formula	symmetry	system	theory	remark	result
MoFePt₂	Pmmm, #47	-	WC	-	density of states N(E) averaged over approximately E_F ± 0.4 eV 0.866 states/eV per atom; maximum site-projected spin moment 2.570 μB
SnI₂	C2/m, #12	constrained to the CoI₂ lattice	rVV10	doubtful	density of states N(E) averaged over approximately E_F ± 0.4 eV 0.042 states/eV per atom
LaEuP₂O₈	I4̄m2, #119	biaxially strained by -1% in the (110) plane	GGA-PBEsol	-	density of states N(E) averaged over approximately E_F ± 0.4 eV 0.707 states/eV per atom; spin polarization near the Fermi level 94.71 %; maximum site-projected spin moment 6.017 μB; E(ε) − E(0) 1.348 meV atom⁻¹; average of the two in-plane principal stresses (tension taken as positive) -1.530 GPa
HfNb3N4	Pmm2	-	GGA-PBE	-	density of states N(E) averaged over approximately E_F ± 0.4 eV 0.322 states/eV per atom; relative energy vs. Imm2 ordering 0.918 meV atom⁻¹
RuPtRh2Al8	C2/m	-	r²SCAN	-	density of states N(E) averaged over approximately E_F ± 0.4 eV 0.354 states/eV per atom
Mo₃VS₇Se	Cm, #8	-	optB88-vdW	doubtful	density of states N(E) averaged over approximately E_F ± 0.4 eV 0.260 states/eV per atom
Ti2C	Fd-3m	+1.5% biaxial strain in the (001) plane	GGA-PBEsol	-	density of states N(E) averaged over approximately E_F ± 0.4 eV 0.547 states/eV per atom
klockmannite CuSe	P6₃/mmc, #194	-	DFT-LDA	-	density of states N(E) averaged over approximately E_F ± 0.4 eV 0.311 states/eV per atom
CrNbS2O10	P4	+1% uniaxial strain along [100]	GGA-PBEsol	doubtful	density of states N(E) averaged over approximately E_F ± 0.4 eV 0.268 states/eV per atom; spin polarization near the Fermi level 48.82 %
Zr₅HfCN₅	P3m1, #156	+3% uniaxial strain parallel to [11̄00]	GGA-PBEsol	-	density of states N(E) averaged over approximately E_F ± 0.4 eV 0.297 states/eV per atom; E(ε) − E(0) 11.94 meV atom⁻¹; stress along the uniaxial loading direction (positive for tension) 11.11 GPa
HfFe	P-6m2	-	r²SCAN+rVV10	-	density of states N(E) averaged over approximately E_F ± 0.4 eV 0.577 states/eV per atom; maximum site-projected spin moment 2.227 μB
Si₂CGe	Pm, #6	biaxially strained by -2.25% in the (001) plane	GGA-PBE	-	density of states N(E) averaged over approximately E_F ± 0.4 eV 0.141 states/eV per atom; E(ε) − E(0) 13.47 meV atom⁻¹; average of the two in-plane principal stresses (tension taken as positive) -6.282 GPa
LaYCo₄Au₄As₄	Pm, #6	+2% uniaxial strain parallel to [100]	DFT-LDA	-	density of states N(E) averaged over approximately E_F ± 0.4 eV 0.774 states/eV per atom; spin polarization near the Fermi level -7.20 %; maximum site-projected spin moment 0.233 μB
RuCo3Si8	R-3m	at 4 GPa	GGA-PBEsol	-	density of states N(E) averaged over approximately E_F ± 0.4 eV 0.341 states/eV per atom
CrN	I4/mmm, #139	biaxially strained by +2.4% in the (100) plane	SCAN	doubtful	density of states N(E) averaged over approximately E_F ± 0.4 eV 0.064 states/eV per atom
MoAl₂	I4₁/amd, #141	biaxially strained by +1% in the (001) plane	GGA-PBE	-	density of states N(E) averaged over approximately E_F ± 0.4 eV 0.793 states/eV per atom; E(ε) − E(0) 1.619 meV atom⁻¹; average of the two in-plane principal stresses (tension taken as positive) 1.637 GPa
Au5Ag6Sb3	P3m1	-	GGA-PBEsol	doubtful	density of states N(E) averaged over approximately E_F ± 0.4 eV 0.334 states/eV per atom
delta-MoN	P6₃mc, #186	+3.6% uniaxial strain parallel to [0001]	PBE+D2	-	density of states N(E) averaged over approximately E_F ± 0.4 eV 0.451 states/eV per atom
NbMoS₃Se	P3m1, #156	under 6 GPa	r²SCAN+D3(BJ)	doubtful	density of states N(E) averaged over approximately E_F ± 0.4 eV 0.342 states/eV per atom
Ti₂IrNiSi₂	P2₁/m, #11	+1.5% uniaxial strain parallel to [001]	GGA-PBE	doubtful: the average over energy may be far from the value at the Fermi level itself, and can even change the other way	density of states N(E) averaged over approximately E_F ± 0.4 eV 0.672 states/eV per atom
AgCu6In5	P3m1	at 2 GPa	GGA-PBEsol	-	density of states N(E) averaged over approximately E_F ± 0.4 eV 0.342 states/eV per atom
W₃MoTe₈	Pm, #6	+2.25% uniaxial strain parallel to [001]	LDA+SOC	-	density of states N(E) averaged over approximately E_F ± 0.4 eV 0.321 states/eV per atom
WV₃O₈	Cmmm, #65	-	r²SCAN	-	density of states N(E) averaged over approximately E_F ± 0.4 eV 0.340 states/eV per atom; spin polarization near the Fermi level 91.20 %; maximum site-projected spin moment 1.628 μB
Li₂FeCo₃O₈	R3m, #160	-	PBE+U	-	density of states N(E) averaged over approximately E_F ± 0.4 eV 0.311 states/eV per atom; spin polarization near the Fermi level 94.75 %; maximum site-projected spin moment 4.013 μB
W3VS7Se	P3m1	-1.2% biaxial strain in the (0001) plane	DFT-LDA	-	density of states N(E) averaged over approximately E_F ± 0.4 eV 0.218 states/eV per atom; maximum site-projected spin moment 0.000 μB
NbWAl10	R-3	-	rSCAN	-	density of states N(E) averaged over approximately E_F ± 0.4 eV 0.195 states/eV per atom
SnGe₇Pb₄	P3m1, #156	-	DFT-LDA	-	density of states N(E) averaged over approximately E_F ± 0.4 eV 0.230 states/eV per atom
Pt10HgPbSi2	Pmmm	-1.5% biaxial strain in the (100) plane	DFT-LDA	-	density of states N(E) averaged over approximately E_F ± 0.4 eV 0.443 states/eV per atom
Ta₃Al₃C₅	P6₃/mmc, #194	under 5 GPa	WC	-	density of states N(E) averaged over approximately E_F ± 0.4 eV 0.250 states/eV per atom
Ti₂MoWSi₈	C222, #21	-	WC	-	density of states N(E) averaged over approximately E_F ± 0.4 eV 0.361 states/eV per atom
PtNi4CuAl6	Pm	+1.5% uniaxial strain along [010], other dimensions held	AM05	-	density of states N(E) averaged over approximately E_F ± 0.4 eV 0.334 states/eV per atom
NbCr₂	P6₃/mmc, #194	-	GGA-PBE	-	density of states N(E) averaged over approximately E_F ± 0.4 eV 1.087 states/eV per atom